With r2SCAN, we obtain for tetragonal ZnLa2O4 (I4/mmm) a net magnetic moment μ of 0.00 μB/atom.
Calculations on orthorhombic NiN2O2F4 (Pnnm) with r²SCAN+rVV10 (remark: the magnetic order is undecided) yield a net magnetic moment μ of 0.22 μB/atom.
With r2SCAN, we obtain for monoclinic CoMnY4Si4 (P21/m) a net magnetic moment μ of 0.00 μB/atom.
Calculations on orthorhombic BiW (Pmma) with r²SCAN+rVV10 yield a net magnetic moment μ of 0.00 μB/atom.
Calculations on orthorhombic aluminium phosphate (AlPO4) (F222) with r2SCAN yield a net magnetic moment μ of 0.00 μB/atom.
With r2SCAN, we obtain for Mn3RhH (P-4m2) a net magnetic moment μ of 0.00 μB/atom.
Calculations on triclinic Cu3CrW2 (P1) with r2SCAN yield a net magnetic moment μ of 0.05 μB/atom.
Calculations on tetragonal Ti7Fe16O32 (P-4) with r²SCAN+U yield a net magnetic moment μ of 0.00 μB/atom.